TaNi$_{2}$B$_{2}$ (space group I4/mmm) by r2SCAN+rVV10 → density of states within about 0.2 eV of the Fermi energy 0.549 states/eV per atom
Hf$_{2}$N$_{2}$S (space group Immm) by PBEsol → average volume per atom 16.2 Å^3/atom
Ca$_{2}$Ag$_{3}$ (space group P-3m1) by HISS → bulk modulus B$_{0}$ 26 GPa
FePtNi (space group I4mm), +2.4% biaxial strain parallel to (110) by HSE06 (remark: doubtful: it relaxed to a cell whose proportions differ from the given one's by over 8%) → lowest zone-centre optic mode frequency (negative when imaginary) 123.2 cm^-1